DFT results

compound & symmetry & case & theory & remark & vertical emission energy for recombination of a valence band hole with the defect in charge state -2 [eV] \\
\hline
monoclinic HfO2 & P21/c & Re on Hf's site, net spin 2 μB at charge -1 and 3 μB at charge -2 & DD-r2SCAN & a lower electronic state was found; one charge is never the lowest (negative U); the spin is unsure; the host also self-traps holes; such values missed their lab check & 3.30 \\